hcp Ni, (0001)-oriented surface, 18.1 Å film by MEAM (force field) -> surface energy 1.55 J/m2 [expt.: Ni (Fm-3m): mean surface energy = 1.82 J/m²]
Ga2AlAs3 (space group Cm, monoclinic) by GGA-PBEsol -> lattice constant a 20.88 Å, lattice constant b 4.027 Å, lattice constant c 6.962 Å, β of the conventional cell 109.4 °
rock-salt TlCl, Cu_i×, 32-atom cell, Tl-rich by PET-OMat-S (machine-learned potential) -> formation energy 1.50 eV
Nb2CN (space group R-3m, rhombohedral), (10-10)-oriented surface, 3.6 Å film by LDA -> mean distance to the nearest neighbour 2.048 Å, distance between the film's outermost nuclei 2.224 Å, shortest distance between two atoms 1.986 Å